First-principles data

When Au interstitial at the (111) ISF in Si [Fd-3m] (net charge +1 e) is calculated with r2SCAN (VASP) (remark: not checked against measurements), the E_seg at the most favorable fault site, negative for attraction to the fault is -0.310 eV.
We ran CCSD(T)//ωB97X-D3(BJ) on gaseous CuCl2 (name: copper dichloride) and found that its vertical ionization energy is 11.08 eV.
We ran DFT-r2SCAN on W [Im-3m] ([111] tensile test at a constant confining pressure of 8 GPa, other stresses relaxed, stress and strain measured from the hydrostatically compressed state) and found that its volume change at 15% tensile strain is 6.0 %, its volume change at 17.5% tensile strain is 7.2 %, its volume change at 20% tensile strain is 8.3 %, its volume change at 22.5% tensile strain is 9.4 %, its volume change at 25% tensile strain is 10.4 % and its volume change at 27.5% tensile strain is 11.1 %.
We ran DFT-r2SCAN on N on C's site next to interstitial H in 4H-SiC [P63mc] (4H polytype, charge 0, Cs symmetry, atom: the defect's H, with 3 Si as neighbours) and found that its single-atom spring constant k_max along the stiffest direction with all other atoms clamped is 11.0 eV/Å², its self-force constant along the middle principal axis with the rest of the lattice frozen is 8.19 eV/Å², its self-force constant along the softest principal axis with the rest of the lattice frozen is 6.27 eV/Å² and its harmonic ZPE(H) − ZPE(D) is 81 meV.
When gaseous HfF3(NH3) (name: amminetrifluorohafnium) is calculated with PBE0-D3(BJ)//ωB97X-D3(BJ) (remark: not checked against measurements), the vertical ionization energy is 7.04 eV, the adiabatic ionization potential is 5.84 eV, the electron affinity at the fixed neutral geometry is 0.52 eV, the AEA is 0.61 eV and the anion VDE is 0.84 eV.
When the band of the antisymmetric N-C stretch of CH3 bonded to N (mixed with the skeletal bend at Hf bonded to three N and O; 3 modes per cell) at the reacting site after the step O-H* + Hf(NMe2)4 → O-Hf(NMe2)3* + HNMe2 on Ge(100)-(2×1) with coadsorbed OH and H (one pair per dimer, all OH along one edge of the dimer row) (1.3 nm² per periodic cell) is calculated with DFT-PBEsol (remark: not checked against measurements; the product may have lower forms; rough, from few k-points), the integrated IR absorption intensity per cell, summed over both in-plane polarisations is 96 km/mol.
We ran transition-state theory on r2SCAN+rVV10 on the reaction O-H* + SiH3Cl → O-SiH3* + HCl on amorphous Al2O3 with 7.2 OH per nm² (1.11 nm² cell, gas at 10 Pa) (remark: this method missed its lab check on sticking probabilities; a higher saddle may lie on the way; includes a surface proton's move; one patch of a glass that a learned potential made; other bonds change too; the saddle may be that of another motion; the slab has a lower form) and found that its log10 of the net turnover frequency in s⁻¹ at 150 °C, neglecting competing reactions is 3.3, its log10 of the net turnover frequency in s⁻¹ at 250 °C, neglecting competing reactions is 2.6, its log10 of the net turnover frequency in s⁻¹ at 350 °C, neglecting competing reactions is 2.2 and its log10 of the net turnover frequency in s⁻¹ at 450 °C, neglecting competing reactions is 1.9.
We ran r2SCAN ΔSCF on a metal with a share of the trapped electrons at interstitial H (charge -1; with two electrons trapped on metals) in a-InGaZnO4 at a low density of 5.24 g/cm³ (remark: not checked against measurements; a learned potential made the glass; without the cell's charged background, about 0.2 eV higher per unit of positive charge; some sites may ionize in a larger cell; some sites aren't minima in HSE06; most sites include a lasting rearrangement of the glass; most sites are probably less stable than at charge +1) and found that its mean In 3d core-level binding-energy shift over 35 In sites (relative to the In mean in the defect-free film) is -0.39 eV, its In 3d BE shift vs. the defect-free film's In mean (lowest of 35 In sites) is -1.25 eV, its highest indium 3d binding-energy shift among the 35 sites occupied by indium, with that element's mean in the defect-free film taken as zero is 0.40 eV, its average In 3d chemical shift for indium bonded to 3 O (20 sites, relative to the mean indium binding energy in the defect-free film) is -0.35 eV and its average In 3d chemical shift for indium bonded to 4 O (13 sites, relative to the mean indium binding energy in the defect-free film) is -0.43 eV.
We ran DD-PBE0 on HSE06 geometries on an Al-for-Sn substitution (Al_Sn) in rutile SnO2 [P4_2/mnm] (charge +1, spin 1, about C1 symmetry, nucleus: Sn with 6 O at 2.03 to 2.23 Å, 2.23 Å from the atom with the most spin) and found that its net unpaired spin inside the atomic Voronoi polyhedron is -0.006 electrons.
We ran r2SCAN ΔSCF on hexagonal La2O3 (atom: O with 6 La at 2.73 Å) (remark: such values missed their lab check) and found that its O 1s core-level shift with respect to the site-averaged pristine bulk value is -0.26 eV.
We ran DFT-r2SCAN on one H trapped in an O vacancy in amorphous Ga2O3 (remark: a learned potential made the glass; not checked against measurements; leaves out levels buried in the valence band) and found that its standard deviation across sites of the occupied Kohn–Sham defect state energy, in the -1 charge state is 0.48 eV.
We ran scalar-relativistic r2SCAN on a free pair of neutral argon and gold atoms (lowest-lying state found, taken as positive with the positive pole at Au) and found that its dipole moment at a separation of 2.2 Å is -2.34 D, its dipole moment at a separation of 2.4 Å is -1.93 D, its dipole moment at a separation of 2.6 Å is -1.47 D, its dipole moment at a separation of 2.8 Å is -1.05 D and its dipole moment at a separation of 3 Å is -0.72 D.